Simulation summary

r2SCAN with a full core hole predicts that an O atom (neighbours Ga at 1.82 Å (which has 4 O), Ga at 1.98 Å (5 O), Ga at 2.00 Å (5 O)) in non-crystalline Ga<sub>2</sub>O<sub>3</sub> (defect-free, quenched sample 4, 1 eV broadening, energy scale calibrated to ZnO's measured peak) (remark: not checked against measurements; a learned potential made the glass) has an O K-edge absorption intensity at the top of peak 1 of 4 (as a cross section) of 1.03 Mb, an O K-edge XAS peak cross-section (peak 2 of 4) of 0.80 Mb, an oxygen K-edge X-ray absorption cross section at peak 3 of 4 of 1.04 Mb and an absolute height of the 4th of 4 oxygen K-edge XAS peaks of 0.41 Mb.

transition-state theory on r2SCAN+rVV10 (no better than guessing on published processes) gives the initial uptake of MoOF4 with no inhibitor on bare Mo(110) versus amorphous TiO2 with 4.1 OH per nm² (precursor at 10 Pa) (remark: this method missed its lab check on sticking probabilities; first steps on ideal surfaces, not a film's selectivity; one patch of a glass that a learned potential made; this approach missed its lab check on selectivity; uptake on Mo(110) may be too high) a log10 of the uptake rate ratio of Mo(110) to TiO<sub>2</sub> at 250 °C of 0.0, a log10 of the uptake rate ratio of Mo(110) to TiO<sub>2</sub> at 400 °C of 0.1 and a log10 of the uptake rate ratio of Mo(110) to TiO<sub>2</sub> at 550 °C of 0.6.

r2SCAN-D4//ωB97X-D3(BJ) gives the gas-phase dissociative ionization e⁻ + InMe3(py) → InMe3 + pyridine⁺ + 2 e⁻ (py: pyridine) (remark: not checked against measurements) a thermochemical threshold at 0 K of 9.57 eV.

PBE0-D3(BJ) on r2SCAN+rVV10 geometries predicts that the reaction B-N + NH3 → B-NH2 + H-N of one molecule with one B-N bond in a-BN (sp²) (at one 1.48 Å bond picked for a low transition state, with the attacked B bonded to 3 N, and the leaving N to 3 B at angles of 102° and 143° to the bond) (remark: barely checked against measurements; the glass is a bond-switching model; probably about 0.2 eV too low, to judge by coupled cluster on molecules; the highest of 2 saddles) has a reaction barrier measured from the free molecule and the empty glass of -1.14 eV and an activation energy E<sub>a</sub> from the lowest-energy pre-reaction state at the bond of 0.25 eV.

r2SCAN+rVV10//rev-vdW-DF2 predicts that NbHCp adsorbed on Si-terminated NbSi2(10-12) (remark: the same calculation in rev-vdW-DF2 missed its lab check) has a formation energy E<sub>f</sub> with respect to solid niobium and gaseous CH<sub>4</sub> and H<sub>2</sub> of 3.26 eV.

DFT (PBEsol) predicts that LaTe<sub>2</sub> (space group Pma2, #28) (r2SCAN structure, axes b < a < c) (remark: without dispersion, so weakly bound layers or chains may lie too far apart) has a ballistic conductance per unit area across the (111) plane of 0.0535 ×10¹⁵ S/m².

PBEsol ΔSCF on r2SCAN+rVV10 geometries predicts that a surface Rh atom (bonded to 9 Rh, and to Al of the adsorbate; level with the adsorbate-free surface's top heavy atom) beside intact adsorbed AlHMe2 on bare Rh(111) (coverage 1.01 per nm²) (remark: its lab check passed, but had no case like this; at best metastable, as a reacted form is lower) has an E<sub>B</sub>(Rh 3d5/2) (E<sub>F</sub> = 0, calibrated to one experimental line) of 306.79 eV and a Rh 3d5/2 binding energy shift relative to the substrate peak of -0.43 eV.

scalar-relativistic CCSD(T) predicts that a free pair of neutral lithium and zirconium atoms (lowest electronic state found, classical scattering by the repulsive part of the potential, by centre-of-mass energy) (remark: not checked against measurements) has a cross section for momentum transfer at an energy of 100 eV of 2.05 Å², a cross section for momentum transfer at an energy of 300 eV of 1.03 Å², a cross section for momentum transfer at an energy of 1000 eV of 0.434 Å² and a cross section for momentum transfer at an energy of 3000 eV of 0.160 Å².

RPBE predicts that a lone copper adatom at a B step on Cu(111) whose edge has indium in every second site (remark: the adatom is metastable, as it's lower once it enters or rearranges the surface; the added element's arrangement is assumed) has an E<sub>step</sub> − E<sub>terrace</sub> (adatom at the lower step edge) of -0.469 eV.

r2SCAN meta-GGA predicts that As_2O≡Ga• near Al<sub>2</sub>O<sub>3</sub> on cation-terminated In<sub>0.5</sub>Ga<sub>0.5</sub>As(001) (0.5 Å into the In0.5Ga0.5As from interface 1, the upper cation-terminated (001) face of In0.5Ga0.5As against Al2O3, total charge +1, reaction: Ga-H + H in a bond of the channel → bare Ga + H2) (remark: one path at one site in one model; the bonds that change differ from those named; the products have a lower arrangement; not checked against measurements) has an activation energy of the reverse reaction of 1.06 eV.

r2SCAN meta-GGA predicts that interstitial H near the interface of amorphous Al2O3 on amorphous In3GaZn2O8 (0.5 Å into the amorphous Al2O3 from interface 2, bonded to 1 O at charge +1, bonded to 1 In + 1 Zn at charge -1, Fermi level at the VBM of amorphous In3GaZn2O8, against H2 molecules) (remark: one site in one model; its depth differs with its charge; not checked against measurements) has a defect formation energy in charge state +1 of -2.17 eV.

r2SCAN meta-GGA gives the recoil ejection of Cl from the surface of TiN (100) (bare starting surface, added chlorine coverage 1.4 nm⁻²) (kick along the outward normal to the Cl atom, which has 1 Cl-Ti bond to the surface and is outermost, 0.71 nm² cell at 0 K) (remark: not checked against measurements) an energy cost of removing a neutral chlorine atom with all atomic positions fixed of 4.53 eV.

transition-state theory on r2SCAN+rVV10 predicts that HfCl4 adsorbed on clean (0001) facet of Co (0.84 nm² cell) has an Arrhenius activation energy for molecular desorption (250 °C) of 2.09 eV, a log10 of the prefactor of molecular desorption in s⁻¹ at 250 °C of 16.7, a decadic logarithm of the molecular desorption rate constant in s⁻¹ at 150 °C of -8.2, a decadic logarithm of the molecular desorption rate constant in s⁻¹ at 250 °C of -3.4, a decadic logarithm of the molecular desorption rate constant in s⁻¹ at 350 °C of -0.2 and a decadic logarithm of the molecular desorption rate constant in s⁻¹ at 450 °C of 2.1.

ωB97M-V/SMD//B3LYP-D4 predicts that the hydrolytic cleavage of the Ge-Ge bond of Ge(GeH<sub>3</sub>)(OH)<sub>2</sub>-GeH<sub>3</sub> in liquid water (cluster model for Ge) (3 further explicit waters, in pure water, an alternative to the lowest path found, direct path with no adduct) (remark: this method missed its lab check; ωB97M-V's barriers for Ge and SiGe are far above those from measured etch rates) has a free energy of activation ΔG<sub>act</sub> (25 °C, max. rise from reactants or any prior minimum) of 137.7 kJ mol⁻¹.

r2SCAN+rVV10//rev-vdW-DF2 predicts that MoCp2 adsorbed on Mo(111) (remark: the same calculation in rev-vdW-DF2 missed its lab check) has a formation energy E<sub>f</sub> with respect to solid molybdenum and gaseous CH<sub>4</sub> and H<sub>2</sub> of 8.58 eV.

r2SCAN+rVV10 predicts that the reaction SiMe3(NMe2) → SiMe3* + NMe2* (dissociative adsorption) on clean (10-10) surface of GaN (0.99 nm² cell) has a ZPE(TS) − ZPE(adsorbed state) of -0.02 eV, a ZPE contribution to the saddle-point energy relative to the separated reactants of -0.03 eV, a ZPE(adsorbed state before reaction) − ZPE(separated reactants) of 0.00 eV and a ΔZPE of reaction (separated reactants → product) of -0.01 eV.

PBEsol on HSE06 geometries gives C on O's site in monoclinic HfO2 (space group P21/c) (charge -1, spin 1/2, on the O site with 4 Hf at a mean 2.20 Å, about C1 symmetry) (remark: this charge is never the stable one) a combined contribution of all carbon atoms to the net spin magnetisation of 0.64 electrons, a combined contribution of all hafnium atoms to the net spin magnetisation of 0.13 electrons and a combined contribution of all oxygen atoms to the net spin magnetisation of 0.23 electrons.

r2SCAN + transition-state theory with a kT/h prefactor predicts that an O vacancy near the interface of monoclinic-phase HfO<sub>2</sub>(001) on an amorphous SiO<sub>2</sub> layer (0.6 Å into the amorphous SiO2 from interface 1, total charge 0, reaction: the O vacancy + H2 → 2 H on its cations) (remark: one path at one site in one model; a lower spin state wasn't relaxed; not checked against measurements) has a decadic logarithm of the forward rate constant in 1/s, corrected for zero-point energy, at 125 °C of 8.3, a decadic logarithm of the forward rate constant in 1/s, corrected for zero-point energy, at 400 °C of 10.4, a decadic logarithm of the ZPVE-corrected rate constant of the reverse reaction in s⁻¹ at 125 °C of -9.6 and a decadic logarithm of the ZPVE-corrected rate constant of the reverse reaction in s⁻¹ at 400 °C of -0.2.

HSE06 on r2SCAN geometries predicts that an O atom (bonded to 3 In and 1 Zn at 2.06 to 2.20 Å) in amorphous In-Ga-Zn oxide (In:Ga:Zn = 4:2:3) (defect-free, quenched sample 5) (remark: such values missed their lab check; a learned potential made the glass) has a ¹⁷O NMR quadrupolar coupling parameter C_Q of -1.17 MHz.

r2SCAN-D4//ωB97X-D3(BJ) predicts that a ligand-transfer intermediate in the gas-phase reaction ScCl<sub>3</sub> + Al(C<sub>2</sub>H<sub>5</sub>)<sub>3</sub> → Sc(C<sub>2</sub>H<sub>5</sub>)Cl<sub>2</sub> + Al(C<sub>2</sub>H<sub>5</sub>)<sub>2</sub>Cl (singlet, with both the old and the new bonds) (remark: not checked against measurements) has a H<sub>rel</sub> (298 K, separated reactants as zero) of -156.0 kJ mol⁻¹.

LAK predicts that ReAl<sub>6</sub> (space group Cmcm, #63) (remark: not checked against measurements) has a Fermi surface area (both spin channels included) of 10.6 Å⁻², an average Fermi velocity of 6.22 ×10⁵ m/s and a DOS at E<sub>F</sub> of 0.190 states/(eV atom).

LAK + Boltzmann transport with a constant mean free path predicts that orthorhombic Ni<sub>3</sub>Ta (r2SCAN structure, axes a < c < b) (remark: not checked against measurements) has a transverse orbital magnetoresistance Δρ/ρ at Bλ = 100 T nm (averaged over three axes) of 0.89 %, a transverse orbital magnetoresistance Δρ/ρ at Bλ = 1000 T nm (averaged over three axes) of 28 %, an orbital magnetoresistance with field parallel to current (average of three axes, B times mean free path = 100 T nm) of 0.40 % and an orbital magnetoresistance with field parallel to current (average of three axes, B times mean free path = 1000 T nm) of 8.5 %.

ωB97M-V//ωB97X-D3(BJ) gives dissociative electron capture by gaseous CuFCl to give CuCl + F⁻ (remark: not checked against measurements) a thermochemical threshold at 0 K of -0.03 eV.

r2SCAN meta-GGA predicts that an O atom (neighbours Zn at 1.96 Å (which has 4 O), Zn at 1.98 Å (5 O), Zn at 2.11 Å (4 O), In at 2.14 Å (5 O); 2.5 Å from the defect) at interstitial H (charge -1; as H on metal; nearest metals Ga at 1.7 Å, In at 1.8 Å, Zn at 2.7 Å, In at 3.2 Å and In at 3.3 Å) in a-In–Ga–Zn–O with cation ratio In:Ga:Zn = 3:1:1 (remark: such values missed their lab check; a learned potential made the glass; usually not the lowest form at this charge) has a ¹⁷O NMR quadrupolar coupling parameter C_Q of -3.28 MHz and an electric-field-gradient (EFG) asymmetry η of 0.32.